Computed values

| Crystal | Space group | System | Functional | Remark | Result |
|---|---|---|---|---|---|
| MoSSe | - | atomically thin sheet, +2% biaxial strain in its plane | GFN1-xTB (tight binding) | - | strain energy E_s 7.619 meV/atom; mean in-plane stress (σ_xx + σ_yy)/2 (negative in compression) 1.868 N/m |
| NbP | I41md | -2% uniaxial strain along [110] | PBEsol | - | strain energy E_s 7.837 meV/atom; tension-positive uniaxial stress -8.116 GPa |
| GeSb2Te4 | - | atomically thin sheet, +2% uniaxial strain along a shortest lattice vector | PBE | - | strain energy E_s 2.298 meV/atom; in-plane uniaxial stress (+ tensile, − compressive) 1.639 N/m |
| InAlBi2 | #115 | +1.6% biaxial strain in the (001) plane | revPBE | - | strain energy E_s 2.655 meV/atom; mean in-plane stress (negative in compression) 0.749 GPa |
| zinc-blende ZnS | - | -1.5% biaxial strain in the (001) plane | Stillinger-Weber (force field) | - | strain energy E_s 2.750 meV/atom; mean in-plane stress (negative in compression) -1.600 GPa |
| CsTlF3 | #225 | +2% biaxial strain in the (001) plane | PET-MAD-S 1.6 (machine-learned potential) | - | strain energy E_s 3.920 meV/atom; mean in-plane stress (negative in compression) 1.374 GPa |
| Ga2PAs | #156 | +4.5% biaxial strain in the (0001) plane, other dimensions held | r2SCAN | - | strain energy E_s 48.28 meV/atom; mean in-plane stress (negative in compression) 7.329 GPa |
| TiSSe | - | atomically thin sheet, +2.4% uniaxial strain in its plane, at right angles to a shortest lattice vector | GFN1-xTB (tight binding) | - | strain energy E_s 2.399 meV/atom; in-plane uniaxial stress (+ tensile, − compressive) 0.990 N/m |
| Pb2AlNbO6 | Pmm2 | -1.5% biaxial strain in the (001) plane | PET-MAD-S 1.6 (machine-learned potential) | - | strain energy E_s 4.344 meV/atom; mean in-plane stress (negative in compression) -3.433 GPa |
| cubic SrTiO3 | Pm-3m | +2% biaxial strain in the (001) plane | rigid-ion Morse (force field) | - | strain energy E_s 7.256 meV/atom; mean in-plane stress (negative in compression) 4.664 GPa |
| CdZnSeS | #25 | -2% biaxial strain in the (001) plane | LDA+U | - | strain energy E_s 3.974 meV/atom; mean in-plane stress (negative in compression) -1.426 GPa |
| AlN | #225 | +2% uniaxial strain along [111] | MEAM (force field) | - | strain energy E_s 6.383 meV/atom; tension-positive uniaxial stress 11.85 GPa |
| YAlO3 | #74 | -2.25% uniaxial strain along [100] | PBEsol | - | strain energy E_s 5.851 meV/atom; tension-positive uniaxial stress -8.114 GPa |
| Zr3TiN4 | #166 | +1.8% shear strain between [1-100] and [0001] | PET-OMat-S (machine-learned potential) | - | strain energy E_s 1.867 meV/atom; shear component of the stress tensor 2.861 GPa |
| cubic CsO4Cl | F-43m | -0.5% uniaxial strain along [110] | LDA | - | strain energy E_s 0.035 meV/atom; tension-positive uniaxial stress -0.087 GPa |
| FeCo2Pt | #25 | +2.4% uniaxial strain along [010], other dimensions held | EAM (force field) | - | strain energy E_s 6.967 meV/atom; tension-positive uniaxial stress 7.569 GPa |
| GeSi7C8 | #160 | -3% uniaxial strain along [0001], other dimensions held | PET-OMat-S+D3(BJ) (machine-learned potential) | - | strain energy E_s 16.62 meV/atom; tension-positive uniaxial stress -17.07 GPa |
| γ′-Fe4C | Pm-3m | +3% biaxial strain in the (001) plane | PET-OMat-S (machine-learned potential) | - | strain energy E_s 17.69 meV/atom; mean in-plane stress (negative in compression) 8.383 GPa |
| Sn2GeSiO8 | #82 | -0.75% biaxial strain in the (100) plane | rigid-ion Morse (force field) | - | strain energy E_s 0.463 meV/atom; mean in-plane stress (negative in compression) -1.352 GPa |
| WMoSe3Te | #156 | -2.4% uniaxial strain along [0001], other dimensions held | PET-OMAD-S+D3(BJ) (machine-learned potential) | - | strain energy E_s 3.663 meV/atom; tension-positive uniaxial stress -2.807 GPa |
| BiInBr6 | - | atomically thin sheet, +2.4% biaxial strain in its plane | PBEsol | - | strain energy E_s 3.069 meV/atom; mean in-plane stress (σ_xx + σ_yy)/2 (negative in compression) 0.433 N/m |
| SiO2 | Fddd | +0.5% uniaxial strain along [100] | BKS (force field) | - | strain energy E_s 0.148 meV/atom; tension-positive uniaxial stress 0.694 GPa |
| Fe3Co2Ni | Cmmm | -2% biaxial strain in the (001) plane | EAM (force field) | doubtful: it relaxed to a cell whose proportions differ from the given one's by over 8% | strain energy E_s 2.695 meV/atom; mean in-plane stress (negative in compression) -1.818 GPa |
| ZrSi2O6 | #21 | +3% biaxial strain in the (001) plane | PBE | - | strain energy E_s 9.165 meV/atom; mean in-plane stress (negative in compression) 2.944 GPa |